First-principles data

compound; case; method; remark; result
isolated Al adatom on Cu(100) under 3% biaxial compressive strain; -; transition-state theory on PBEsol with r²SCAN+rVV10's prefactor; "not checked against measurements; the prefactor is assumed, and may be tenfold off"; "rate per path of exchange with a surface atom (25 °C) 0.018 s⁻¹; rate per path of exchange with a surface atom (100 °C) 15 s⁻¹; rate per path of exchange with a surface atom (250 °C) 33000 s⁻¹; rate per path of exchange with a surface atom (400 °C) 2.3e+06 s⁻¹"
aqueous cleavage of the Si-O bond of Si(OH)3-OSO2OH (a cluster model of SiO2 in sulfuric acid) by HO2⁻ (keeping its O-O bond); 3 further explicit waters, etchant at 1 mol/L, associative path; ωB97M-V/SMD//B3LYP-D4; "this method missed its lab check; the change with temperature is unreliable"; "Gibbs energy barrier at 80 °C (largest rise from the reactants or any minimum reached first) 48.6 kJ/mol; log10 of the Eyring rate per bond in s⁻¹ (80 °C, 1 mol/L of etchant) 5.7"